Computed values

Crystal	Space group	Case	Theory	Remark	Result
orthorhombic Pb5STe2Se2	Imm2, no. 44	+1.5% uniaxial deformation along [010], cell otherwise fixed	GFN1-xTB (tight binding)	-	energy difference ΔE with respect to the unstrained lattice 5.039 meV/atom; applied uniaxial stress (σ > 0 for tension) 3.877 GPa
trigonal MgHf2Ni4Al intermetallic	P-31m, no. 162	-	PET-OMat-S (machine-learned potential)	-	E_form -0.48 eV/atom
orthorhombic cadmium zirconium oxide CdZr3O	Cmcm, no. 63	constrained to the MgZr3O lattice	PET-MAD-S 1.6 (machine-learned potential)	-	Voigt–Reuss–Hill shear modulus 53.80 GPa; modulus of elasticity (Hill average) 139.7 GPa; VRH Poisson's ratio 0.298; longitudinal wave velocity of the polycrystalline aggregate 5.092 km/s; polycrystalline transverse sound velocity 2.729 km/s; Debye temperature derived from elastic moduli 343.2 K
monoclinic Zn4Cd2S2TeSe3	Cm, no. 8	-1% axial strain in the [001] direction	DFT (PBEsol)	-	mean atomic volume 24.0 Å3/atom
tetragonal In2Co2Ir2ZrHf	P-4m2, no. 115	biaxial ε∥ = -2.4%, (001) plane	HSE03	-	electronic density of states near the Fermi level (within about 0.2 eV) 0.275 states/eV per atom; near-EF spin polarization 79.83 %; maximum atom-resolved spin moment 1.616 μ_B
monoclinic FeSbSe	P21/c, no. 14	-	DFT (r2SCAN)	-	harmonic average of the effective mass of holes over crystal directions 0.915 m_e
tetragonal Pd3Zn2In intermetallic	P4/mmm, no. 123	-1.2% axial strain in the [100] direction	PET-MAD-S 1.6 (machine-learned potential)	-	mean atomic volume 15.1 Å3/atom
cubic Y3Tl intermetallic	Pm-3m, no. 221	biaxial ε∥ = +1.5%, (111) plane	DFT (LDA)	-	theoretical band gap 0.00 eV
tetragonal rubidium sodium rhenium oxide RbNa2ReO4	I-4, no. 82	-	DFT (LDA)	-	theoretical min. direct gap 1.722 eV
ErHf2Ga4	I4/mmm	-	DFT (PBEsol)	doubtful	electronic density of states near the Fermi level (within about 0.2 eV) 1.586 states/eV per atom; near-EF spin polarization -52.88 %
Pd2AuTe6	P-31m	-	PET-OMAD-S (machine-learned potential)	-	E_form -0.26 eV/atom
tetragonal NaHTe	P4/nmm, no. 129	-	r2SCAN+D4	-	mean atomic volume 25.9 Å3/atom